Computed values

crystal	symmetry	theory	remark	result
Ta₂InC	P6₃/mmc	DFT-r2SCAN	-	reflectance at a wavelength of 450 nm 46 %; reflectance at a wavelength of 550 nm 45 %; reflectance at a wavelength of 633 nm 44 %; reflectance at a wavelength of 650 nm 45 %
Ca₄PNSe	Cmcm	DFT-r2SCAN	-	bulk modulus B0 60 GPa
VMoRuPt	Pmmm	DFT-r2SCAN	-	mean V Bader volume 9.5 Å^3; mean Mo Bader volume 13.7 Å^3; mean Ru Bader volume 15.6 Å^3; mean Pt Bader volume 18.4 Å^3
Sr₆Al₇O₁₆F	I4̄2d	DFT-r2SCAN	-	me* (∥ ab) 0.54 m_0; me* along c 0.58 m_0
NaTl2V3F12	R-3m	DFT-HSE06	-	theoretical electronic band gap 3.02 eV
Nd₇Pt₃	P6₃mc	DFT-r2SCAN	metallic, and in good metals electrons carry most of the heat	B/G ratio 3.34; longitudinal sound velocity vL 2.91 km s⁻¹; transverse sound velocity 1.35 km s⁻¹; mean sound speed 1.52 km s⁻¹; T_Debye 147 K; minimum lattice thermal conductivity 0.33 W/(m K)
stannite-type copper cadmium tin sulphide	-	GW (G0W0 from HSE06)	-	quasiparticle renormalization factor Z at the VBM 0.74; renormalisation factor Z at the conduction-band minimum 0.80
Li2MnO2	P-3m1	r²SCAN+U	-	hole effective mass in the ab plane 6.2 m_0; hole mass parallel to the c-axis 7.6 m_0